DFT results

| formula | space group | functional | result |
|---|---|---|---|
| FeNi2Pt | P4/mmm | DFT-r2SCAN | mean Fe Bader volume 9.9 Å^3; mean Ni Bader volume 10.8 Å^3; mean Pt Bader volume 17.5 Å^3 |
| MnRbSb | No. 129 | r2SCAN+rVV10 | m*_DOS (electrons) 3.0 m₀; effective density of states at the conduction band edge at 300 K 1.3e+20 per cm³; separation between the lowest conduction band and the next one of the same spin 0.00 eV; hole effective mass mh* 0.84 m₀; DOS effective mass m*_DOS (holes) 2.5 m₀; Nv at 300 K 1e+20 per cm³ |
| BaMgRhZn2 | P4/mmm | DFT-r2SCAN | plasma energy 4.24 eV; RMS Fermi velocity 5.32 ×10⁵ m/s; product of electrical resistivity ρ and carrier mean free path λ 16.7 ×10⁻¹⁶ Ω m²; lowest free-carrier plasma energy 4.21 eV; max. plasma freq. 4.31 eV; ρ × λ (best axis) 15.6 ×10⁻¹⁶ Ω m² |
| ScCu5Zn2 | P4/mmm | DFT-r2SCAN | optical dielectric constant (real part, 633 nm) -8.4; dielectric loss factor ε″ at 633 nm wavelength 9.6 |